According to r2SCAN, an In atom (neighbours O at 2.05, 2.07, 2.18, 2.19 and 2.32 Å; nearest metal Ga at 3.22 Å; 7.83 Å from the defect) at an O vacancy (charge +1; the missing O was bonded to 1 Ga and 2 Zn; nearest metals Ga at 1.8 Å, Zn at 1.9 Å, Zn at 2.2 Å, Zn at 3.2 Å and Zn at 3.5 Å) in a-InGaZnO₄ at a low density of 5.53 g/cm³ (remark: a learned potential made the glass; this form is never the stable one in HSE06) has a local s spin magnetization inside the PAW sphere of 0.006 electrons, a p spin population ρp inside the atom's PAW sphere of 0.002 electrons and a local d spin magnetization in the PAW sphere of 0.000 electrons.